v2-sregTM predicts that a neutral Al-on-Si antisite in LaAl3Si in I4mm (25-atom cell) has a density of states within about 0.4 eV of the Fermi level of 0.444 states/eV per atom.

PBEsol gives WMoGe4 in Cmmm a calculated band gap of 0.00 eV.

HSE06+D3(BJ) predicts that a sheet of TiNbSe in P4/nmm (1 layer) has a calculated band gap of 0.00 eV.

LDA predicts that a CsRbAuP(010) slab in Ama2 (15.2 Å thick film) (remark: doubtful: it includes the strain energy of another functional's geometry) has a surface energy of 0.62 J/m2.

r2SCAN gives Zn substituting for Ga (site 2 of 3) in MgAg2Ga5 in Pbam (1 in 20) (remark: doubtful: it includes the strain energy of another functional's geometry) a substitution energy of -0.11 eV.

r2SCAN gives a Na2Cu2CrTe4(010) slab in C2/m (7.9 Å thick film) a work function of 4.44 eV.

vdW-DF2 gives the (101) surface of Ba5Ca in P4/mmm (13.7 Å film) (remark: doubtful: it includes the strain energy of another functional's geometry) a surface energy of 0.34 J/m2.

r²SCAN+D3(BJ)-ATM predicts that a Tl substitutional on Rb (Tl_{Rb}) (site 2 of 2) in CsRb4I5 in R-3m (substitution level 1/12) (remark: doubtful: it includes the strain energy of another functional's geometry) has a substitution energy of 2.05 eV.

PBEsol predicts that a VMn2Al5(100) slab in I4/mmm (7.6 Å thick film) has a surface energy of 1.99 J/m2.

r²SCAN+rVV10+SOC predicts that HfFeCoGa in F-43m has a density of states within about 0.4 eV of the Fermi level of 0.286 states/eV per atom.

PET-OMat-S (machine-learned potential) predicts that a Cd substitutional on Si (Cd_{Si}) in Ba3SiO5 in I4/mcm (substitution level 1/4) has a substitution energy of 9.79 eV.

PET-OMat-S (machine-learned potential) gives NbFeNi2 in I4/mmm (remark: without LO-TO splitting) a top optical phonon of 243 cm-1.

PBEsol gives Sb substituting for V in A15 V3Ir in Pm-3n (1 in 24) a density of states within about 0.4 eV of the Fermi level of 0.837 states/eV per atom.

r²SCAN+rVV10 predicts that a Co substitutional on Fe (Co_{Fe}) in KFeO2 in I-42d (substitution level 1/8) has a net spin moment of the cell of 1 μB and a largest spin moment on one atom of 3.650 μB.

PBEsol+D3 gives In2GaAl2Sb5 in I-4m2 (remark: doubtful: it includes the strain energy of another functional's geometry) an energy of formation of -0.09 eV/atom.

HSE06@PBE gives the (001) surface of Ba2HfO4 in I4/mmm (20.0 Å film) an ionization energy of 4.89 eV.